Si vacancy near the interface of SiO2 on Si(001) under 1.5% biaxial compression, 2.1 Å into the Si from interface 1, at a site bonded to 4 Si by HSE (remark: one site in one model; one charge is only metastable; not converged with the cell's size; this method missed its lab check) -> vertical transition level relative to the Si valence band maximum, q = +2 → +1 0.01 eV, Franck-Condon relaxation energy in charge state +1 after the vertical transition from +2 0.15 eV, offset ΔQ of the potential energy minima in the configuration coordinate diagram, +2/+1 2.0 amu^½ Å